At the PBEsol level, F substituting for O in BaReO3 (space group Pm-3m) (1 in 24) shows a density of electronic states g(E) within roughly 0.4 eV on either side of the Fermi level of 0.556 states/eV per atom. At the r2SCAN+D3(BJ) level, a tantalum atom occupying a niobium lattice site (Ta_{Nb}) (site 1 of 2) in distorted 1T-NbTe2 (1 in 9) shows a density of electronic states g(E) within roughly 0.4 eV on either side of the Fermi level of 0.394 states/eV per atom. At the PBEsol level, orthorhombic Ni3Co3Fe2 (space group Pmmm, no. 47) shows a density of electronic states g(E) within roughly 0.4 eV on either side of the Fermi level of 0.888 states/eV per atom, a spin polarisation near the Fermi level of -41.87 % and a largest single-site spin moment (m_max) of 2.652 μB. At the PBE+D3(BJ) level, tetragonal CuBrI (space group P-4m2, no. 115) (remark: doubtful) shows a density of electronic states g(E) within roughly 0.4 eV on either side of the Fermi level of 0.949 states/eV per atom. According to r²SCAN, rhombohedral Zr2Hf2N3 (space group R3m, no. 160) (remark: doubtful) has a density of electronic states g(E) within roughly 0.4 eV on either side of the Fermi level of 0.407 states/eV per atom. According to r²SCAN, neutral phosphorus on the molybdenum site (P_{Mo}) in hexagonal MoNiP2 (space group P6_3/mmc, no. 194) (32-atom cell) has a density of electronic states g(E) within roughly 0.4 eV on either side of the Fermi level of 0.349 states/eV per atom. At the LDA level, a neutral oxygen vacancy (V_{O}) (4-fold site) in orthorhombic RuSrO3 (space group Cmcm, no. 63) (30-atom cell) shows a density of electronic states g(E) within roughly 0.4 eV on either side of the Fermi level of 0.635 states/eV per atom. At the PBE+D3(BJ) level, a boron atom occupying a carbon lattice site (B_{C}) in tetragonal SiC (space group I4/mmm, no. 139) (under +2% of biaxial strain in the (001) plane, 1 in 16) shows a density of electronic states g(E) within roughly 0.4 eV on either side of the Fermi level of 0.163 states/eV per atom. According to PBEsol, a phosphorus atom occupying a carbon lattice site (P_{C}) in hexagonal Y2Ca2CAs2 (space group P-6m2, no. 187) (1 in 4) (remark: doubtful) has a density of electronic states g(E) within roughly 0.4 eV on either side of the Fermi level of 0.241 states/eV per atom. At the r²SCAN level, a bismuth atom occupying a tin lattice site (Bi_{Sn}) in orthorhombic ordered Sn0.5Ge0.5Te (space group Pmn2_1, no. 31) (25% Bi) shows a density of electronic states g(E) within roughly 0.4 eV on either side of the Fermi level of 0.199 states/eV per atom. According to PBEsol, a neutral Ti vacancy in TiTaAl4 (space group Imma) (24-atom cell) has a density of electronic states g(E) within roughly 0.4 eV on either side of the Fermi level of 0.427 states/eV per atom. According to r²SCAN, trigonal MoTaN2 (space group P3m1, no. 156) has a density of electronic states g(E) within roughly 0.4 eV on either side of the Fermi level of 0.310 states/eV per atom. At the r²SCAN level, monoclinic GeSi2C2Sn (space group Cm, no. 8) shows a density of electronic states g(E) within roughly 0.4 eV on either side of the Fermi level of 0.054 states/eV per atom. At the PBEsol level, an iridium atom occupying a platinum lattice site (Ir_{Pt}) (12-fold site) in tetragonal HgPt5P (space group P4/mmm, no. 123) (1 in 20) shows a density of electronic states g(E) within roughly 0.4 eV on either side of the Fermi level of 0.553 states/eV per atom. At the PBE level, tetragonal ZrNbBa2O6 (space group P4/mmm, no. 123) shows a density of electronic states g(E) within roughly 0.4 eV on either side of the Fermi level of 0.201 states/eV per atom. According to PBEsol, orthorhombic NiCo4Y (space group Cmmm, no. 65) (remark: doubtful) has a density of electronic states g(E) within roughly 0.4 eV on either side of the Fermi level of 1.288 states/eV per atom.